- In5GaAs4Sb2 (P3m1): PET-OMAD-S (machine-learned potential) volume 29.4 Å³ per atom